tetragonal Zn8Cu in I4/mmm, indium-for-zinc substitution (next to 2 Cu and 10 Zn), sublattice concentration 1/24
functional: DFT (PBEsol)
near-Fermi-level density of states (DOS, window half-width ≈ 0.4 eV): 0.320 states/eV per atom

α-Cu2BaS2
functional: DFT (PBEsol)
calculated bandgap: 0.96 eV
measured: band gap 2.3 eV (α)

orthorhombic BaCoO3 (barium cobaltite) in Cmcm, (100) slab, 8.5 Å thick film
functional: HSE06 hybrid DFT
remark: doubtful
calculated bandgap: 1.56 eV

Co5Ga in C2/m
functional: r2SCAN meta-GGA
magnetic moment: 1.44 μB/atom

CaAg5 in F-43m, neutral Ag vacancy (16-fold site), 24-atom cell
functional: vdW-DF2
remark: doubtful: a label or description may not fit the structure that was computed
near-Fermi-level density of states (DOS, window half-width ≈ 0.4 eV): 0.388 states/eV per atom

MgScIrNi in F-43m, Pt substituting for Ir, 1 in 8
functional: DFT (PBEsol)
substitution energy: -0.76 eV

monoclinic TiNb3Hf2C6 in C2/m
functional: r2SCAN meta-GGA
cell volume per atom: 11.5 A^3/atom

monoclinic HgCd5S3Se3 in Cm, neutral selenium vacancy defect (site 3 of 3), 36-atom cell, chemical potentials of the pure elements
functional: DFT (PBEsol)
defect formation enthalpy ΔH_f: 2.66 eV

V2AlC MAX phase in P63/mmc, Ti substituting for V, 1 in 16
functional: r²SCAN+SOC
remark: doubtful: it includes the strain energy of another functional's geometry
substitution energy: -0.38 eV

K2HOCl in P21/m
functional: SevenNet-0 (machine-learned potential)
bulk modulus K: 15 GPa

BaPtBi3 in Pmn21, (010) surface, 13.1 Å film
functional: r2SCAN meta-GGA
E_surf: 0.29 J m⁻²

cubic Mg4TeSe3 in Pm-3m
functional: r2SCAN meta-GGA
cell volume per atom: 22.0 A^3/atom

orthorhombic Zn2Fe in Cmcm, (001) slab, 6.3 Å thick film
functional: HSE06 hybrid DFT
remark: doubtful
DOS spin polarization near E_F: -0.51 %

orthorhombic MnSbSe2Br in Pnma, (001) slab, 12.7 Å thick film
functional: HSE06 hybrid DFT
remark: not the ground state
largest single-site spin moment (m_max): 4.632 Bohr magnetons

monoclinic Zn5HgCd2S8 in Cm
functional: PET-OMat-S (machine-learned potential)
formation energy: -0.67 eV/atom

monoclinic BaH4O2Br2 in C2/c, (001) slab, 11.4 Å thick film
functional: HSE12s
calculated lowest direct band-gap energy E_dir: 5.660 eV

Rb2ScAgF6 in I4/mmm
functional: r2SCAN meta-GGA
lattice parameter along the a axis: 6.238 Å
unit-cell parameter c: 8.820 Å

monoclinic Zn2CdO3 in Cc, (010) slab, 5.0 Å thick film
functional: r²SCAN+D4
E_surf: 1.21 J m⁻²

CuAu-ordered copper indium sulfide, manganese-for-copper substitution, sublattice concentration 1/8
functional: r²SCAN+rVV10
remark: doubtful: the moment doesn't fit the electron count, so bands are partly filled on this k-mesh
total magnetic moment per cell: 4.966 Bohr magnetons
largest single-site spin moment (m_max): 4.283 Bohr magnetons

rhombohedral Ti4C3O in R-3m, (11-20) slab, 6.1 Å thick film
functional: MACE-MPA-0 (machine-learned potential)
E_surf: 3.15 J m⁻²

trigonal Zn6Cd2S5Te3 in P3m1, copper-for-zinc substitution (site 5 of 6), sublattice concentration 1/18
functional: DFT (PBEsol)
substitution energy: 0.72 eV

cubic PdScMg2 in F-43m, (110) slab, 4.7 Å thick film
functional: r2SCAN meta-GGA
E_surf: 1.02 J m⁻²

rhombohedral AgCaF3 in R3c, (11-20) slab, 8.9 Å thick film
functional: HISS
remark: doubtful: it includes the strain energy of another functional's geometry
E_surf: 0.48 J m⁻²

rhombohedral Sc3CF3 in R-3, freestanding sheet, number of layers: 2
functional: HSE06+D3(BJ)
calculated bandgap: 0.00 eV

tetragonal In2PtRhBa in P4/nmm
functional: MS1
near-Fermi-level density of states (DOS, window half-width ≈ 0.4 eV): 0.463 states/eV per atom

Ti2CrCoPt2Al2 in P-4m2, neutral Co-on-Ti antisite, 32-atom cell
functional: DFT (PBEsol)
avg. 1NN radial relaxation around the defect (+ outward, − inward): -0.043 Å
maximum host-atom displacement: 0.110 Å

Co2Ag in P-3m1, (10-10) surface, 6.8 Å film
functional: DFT (PBEsol)
near-Fermi-level density of states (DOS, window half-width ≈ 0.2 eV): 0.948 states/eV per atom
DOS spin polarization near E_F: -63.38 %
largest single-site spin moment (m_max): 1.884 Bohr magnetons

hexagonal SnGa5Sr3Ba2 in P-6m2, indium-for-tin substitution, sublattice concentration 1/4
functional: MACE-MPA-0 (machine-learned potential)
substitution energy: 0.90 eV

BaWFeP2 in I-4m2, (100) surface, 5.8 Å film
functional: vdW-DF2
magnetic moment: 0.34 μB/atom

tetragonal InSrBa2 in I-4, (110) slab, 10.0 Å thick film
functional: MS-B86bl
remark: doubtful: it includes the strain energy of another functional's geometry
E_surf: 0.36 J m⁻²

hexagonal AgSrP in P63/mmc, (11-20) slab, 8.7 Å thick film
functional: HISS
calculated lowest direct band-gap energy E_dir: 1.141 eV

orthorhombic In2IrLa in Cmcm
functional: r2SCAN meta-GGA
formation energy: -0.70 eV/atom